Computed values

[AM05] infinite-layer SrCuO2 [P4/mmm], F substituting for O, 1 in 16: DOS within ~0.4 eV of EF = 0.188 states/eV per atom
[r²SCAN] La5Si3O [P63/mcm], boron incorporated on the oxygen sublattice, substituted fraction x = 1/4: substitution energy = 6.91 eV